Simulation summary

the In(101)/monolayer ZrS3 contact was studied in r2SCAN+rVV10, where its rigid work of separation equals 0.441 J m⁻², its sheet-to-surface distance equals 3.17 Å, its contact work function equals 3.93 eV and its vacuum level shift on adding the 2D layer equals 0.785 eV.

the Mg(0001)/monolayer BiOBr contact was studied in r2SCAN+rVV10, where its rigid work of separation equals 0.248 J m⁻², its sheet-to-surface distance equals 3.38 Å, its contact work function equals 3.90 eV and its vacuum level shift on adding the 2D layer equals 0.403 eV.